compound & system & theory & remark & Rh-C distance in the transition state (breaking bond) [Å] & magnitude of the transition state's imaginary frequency (rigid slab) [cm-1] & net Bader charge on the adsorbate in the transition state [e] & zero-point correction to the forward barrier [eV] \\
\hline
reaction Rh(C2H4)2(acac)* → Rh(C2H4)(acac)* + C2H4* on Rh(111) precovered with 10.2 H per nm² & 1.57 nm² cell, acac: acetylacetonate & rev-vdW-DF2 & DFT didn't follow the whole path & 2.81 & 96 & 0.14 & -0.06 \\